First-principles data

compound	space group	case	theory	remark	substitution energy [eV]
AlNiPd4P	No. 123	Zn_Pd center, 1 in 16	PBEsol	-	1.0
nickel aluminate (NiAl2O4)	No. 141	Cr_Al center, 1 in 8	PBEsol	-	2.9
D022 tantalum trialuminide	-	Zr_Ta center, 1 in 9	LDA	doubtful: it includes the strain energy of another functional's geometry	-0.6
Zr3Hf3CN3	No. 8	Ta_Hf center (next to 3 N), 1 in 9	r2SCAN+SOC	doubtful: it includes the strain energy of another functional's geometry	0.7
Zr3Hf2Se10	No. 2	As_Se center (site 3 of 5), 1 in 20	r2SCAN	doubtful: it includes the strain energy of another functional's geometry	2.3
ZnCuPtTa	No. 216	Mn_Pt center, 1 in 8	PBEsol	-	1.7
AgAuS2	P-1	Cu substituting for Ag, 1 in 9	PBEsol+D3	doubtful: it includes the strain energy of another functional's geometry	0.0
Hf3Zr5N8	R-3m	C substituting for N (next to 3 Hf and 3 Zr), 1 in 16	r2SCAN+SOC	doubtful: it includes the strain energy of another functional's geometry	1.2
famatinite-type Cu3SbSe4	-	Pd_Sb center, 1 in 4	optB86b-vdW	doubtful: it includes the strain energy of another functional's geometry	0.4
Hf6IrSb2	P31m	Pb substituting for Sb, 1 in 6	r2SCAN	-	1.3
Hf2IrAl3	P63/mmc	Pt substituting for Ir, 1 in 6	r2SCAN+rVV10	doubtful: it includes the strain energy of another functional's geometry	-0.2
SnHg2SiAs4	No. 82	Tl_Hg center (site 2 of 2), 1 in 8	r2SCAN+rVV10	-	0.4
Zn2Cd3MgO6	No. 146	Ca_Mg center, 1 in 4	MACE-MPA-0 (machine-learned potential)	-	-0.6
Cu2BaO2	No. 141	Sr_Ba center, 1 in 6	PBEsol	doubtful: it includes the strain energy of another functional's geometry	-0.2
Au4Ti	No. 12	As_Au center, 1 in 24	r2SCAN	-	1.0
CrB-type yttrium monosilicide	No. 63	La_Y center, 1 in 16	PBEsol	-	0.6
L12 Pd3Ti	-	Ta_Ti center, 1 in 8	optB88-vdW	doubtful: it includes the strain energy of another functional's geometry	1.0
Ba3Cu4Sb4	P-1	Ni substituting for Cu (3-fold site), 1 in 12	PET-OMat-S (machine-learned potential)	-	0.0
Ni3N	P6322	Zn substituting for Ni, 1 in 18	r2SCAN	-	0.2
RhV7	No. 139	Mo_V center (next to 1 Rh and 13 V), 1 in 28	r2SCAN+rVV10	-	-0.1
Sn3InCuAu	No. 156	Bi_Sn center (site 4 of 6), 1 in 18	optPBE-vdW	doubtful: it includes the strain energy of another functional's geometry	0.2
cesium arsenide (Cs3As)	No. 185	Sn_As center, 1 in 6	LDA	doubtful: it includes the strain energy of another functional's geometry	1.4
Hf2MgC	No. 160	Cl_C center, 1 in 7	MS0	doubtful: it includes the strain energy of another functional's geometry	1.9
SnTi3	No. 221	Ta_Sn center, 1 in 8	SevenNet-0 (machine-learned potential)	-	1.7
niobium monoxide (NbO)	No. 221	H_O center, 1 in 12	PBEsol	-	4.9
Al2Ga3P4Sb	No. 8	Sn_Al center (next to 4 P), 1 in 6	r2SCAN	-	2.4
CuSbSe	No. 198	Sn_Sb center, 1 in 8	TM	doubtful: it includes the strain energy of another functional's geometry	-0.5
Mo3Al2C	P4132	P substituting for C, 1 in 4	PBEsol	-	-0.1
CuPtBa	No. 187	Ni_Pt center, 1 in 8	PBEsol	-	1.5
In3PtMg12	No. 123	Sn_In center (site 2 of 2), 1 in 6	HSE06	doubtful: it includes the strain energy of another functional's geometry	-0.2
Au3PdLa2Ge4	No. 21	Cu_Au center (4-fold site), 1 in 9	HSE06	doubtful: it includes the strain energy of another functional's geometry	0.2
B2 cobalt monosilicide	-	Mn_Co center, 1 in 16	LDA	doubtful	-0.2